Calculated properties

With PBEsol, we obtain for hexagonal Hf3Ti3CoSeS [#174] a density of states within about 0.2 eV of the Fermi level of 0.612 states/eV per atom.
With r²SCAN, we obtain for a 2D sheet of ScSb3Se4Te2 (+2% in-plane uniaxial strain perpendicular to the shortest lattice vector) (remark: doubtful) an ionization energy of 5.9 eV.
With SevenNet-l3i5 (machine-learned potential), we obtain for trigonal Nb2Co4Al3 [#164] a lowest optical phonon at the zone centre (negative if imaginary) of 63.18 cm⁻¹.
With vdW-DF3-opt1, we obtain for orthorhombic CuAgAl2Te4 [#39] (remark: doubtful: the gap is so narrow that the bands may be inverted) a mean electron effective mass of 0.09 m_e.
Calculations on tetragonal ScTiMn4 [#123] with PBEsol yield a formation energy of -0.1 eV/atom.
With HSE06, we obtain for monoclinic K2PdHg2Cl8 [#12] (+1.5% (100) biaxial strain) a computed smallest direct gap of 3.517 eV, an energy relative to the unstrained cell of 0.610 meV/atom and a mean in-plane stress, positive in tension of 0.219 GPa.
With HSE06, we obtain for tetragonal Co4CuIn5 [#123] a net magnetic moment of 0.5 μB/atom.
Calculations on rhombohedral In2Ga3NSb4 [#160] with MACE-MPA-0 (machine-learned potential) yield a lowest optical phonon at the zone centre (negative if imaginary) of -34.34 cm⁻¹.
With r²SCAN, we obtain for BaSn3S4 [Cmmm] (on the lattice of BaPb3S4) a computed band gap of 0.4 eV.
With PBEsol, we obtain for Mn2Fe3Co2 [Cm] (+1.8% shear strain between [010] and [001]) a net magnetic moment of 1.7 μB/atom.
Calculations on rhombohedral GdCuO3 [#167] with WC yield a net magnetic moment of 1.4 μB/atom.
Calculations on DyNb2Al4 [I4/mmm] with MACE-MPA-0 (machine-learned potential) yield a bulk modulus of 109 GPa.
Calculations on orthorhombic La3FeAl2O9 [#65] (uniaxial [010] strain of +1.6%, laterally clamped) with PBEsol yield a net magnetic moment of 0.1 μB/atom.
Calculations on KCO2H [Cmcm] (+2% biaxial strain in the (100) plane) with HSE06 yield a lattice constant a of 5.848 Å, a lattice constant b of 7.003 Å, a lattice constant c of 7.189 Å, a density of 1.898 g/cm³, a mean distance to the nearest neighbour of 1.519 Å and a shortest distance from K to its first shell of neighbours of 2.863 Å.
With rev-vdW-DF2, we obtain for trigonal TaW3SSe7 [#156] (under uniaxial strain of -0.5% in the [11-20] direction) a density of states within about 0.4 eV of the Fermi level of 0.223 states/eV per atom, an energy relative to the unstrained cell of 0.344 meV/atom and a uniaxial stress, positive in tension of -0.874 GPa.
Calculations on rhombohedral In3Se4 [#166] (at a pressure of 4 GPa) with HSE06+D3(BJ) yield a computed band gap of 0.0 eV. Experimentally, In3Se4 (phase not stated) has an optical gap of 0.55 eV (approximate, self-doped n-type).
With SOGGA, we obtain for TiSe2 [R-3m] (+2.4% biaxial strain in the (0001) plane) (remark: doubtful: the average over energy may be far from the value at the Fermi level itself, and can even change the other way) a density of states within about 0.2 eV of the Fermi level of 0.312 states/eV per atom.
With r²SCAN, we obtain for monoclinic BaCaV2O7 [#5] a bulk modulus of 66 GPa.
Calculations on tetragonal Sr2Ni2GeSi [#99] with HSE06 (remark: doubtful: it includes the strain energy of another functional's geometry) yield a formation energy of -0.5 eV/atom.
With HSE06, we obtain for BaSrGe2Se4 [P2/m] a computed smallest direct gap of 1.953 eV.
With HISS+SOC, we obtain for C12H30I4N2 [C2/m] a computed smallest direct gap of 2.851 eV.
Calculations on tetragonal PbGeP2 [#122] with PBEsol yield a formation energy of 0.1 eV/atom.
Calculations on rhombohedral Pt3Cu2 [#166] with vdW-DF3-opt1 (remark: doubtful: it includes the strain energy of another functional's geometry) yield a formation energy of -0.1 eV/atom.
With GW (G0W0@HSE06), we obtain for monoclinic Sr2Ca2MgCdP4 [#8] (under uniaxial strain of +1% in the [100] direction) a computed band gap of 2.2 eV.
With PBEsol+SOC, we obtain for D019 Fe3Ga [P63/mmc] (spins up-up-down) a density of states within about 0.2 eV of the Fermi level of 1.385 states/eV per atom, a largest spin moment on one atom of 2.063 μB, a largest orbital moment on one atom, in size of 0.071 μB and an energy relative to the parallel start of 197.5 meV per Fe atom. In the lab, Fe3Ga (Fm-3m) shows an ordered moment of 2.18 μB (for Fe, 298 K, site D).
With LDA, we obtain for cubic Lu4NO3 [#221] a formation energy of -3.0 eV/atom.
With HSE06, we obtain for CuCo5 [Cmmm] (+2.25% biaxial strain in the (100) plane) (remark: doubtful: the cells may be in different spin or electronic states, so their differences needn't come from the stated change) a density of states within about 0.2 eV of the Fermi level of 0.316 states/eV per atom, a spin polarisation near the Fermi level of -37.41 % and a largest spin moment on one atom of 2.123 μB.
With optPBE-vdW, we obtain for BeCd6Te7 [R3] a formation energy of -0.4 eV/atom.
Calculations on tetragonal TiCoIrCu [#93] with PBEsol yield a volume of 13 Å³/atom.
Calculations on trigonal InGeTe3 [#162] with rev-vdW-DF2 yield a volume of 32 Å³/atom.
With PBEsol, we obtain for rhombohedral Cu2Al5 [#166] (-0.8% (0001) biaxial strain) a volume of 14 Å³/atom.
Calculations on orthorhombic cobalt monoboride [#62] (+1.5% (100) biaxial strain) with LDA yield a density of states within about 0.2 eV of the Fermi level of 0.191 states/eV per atom.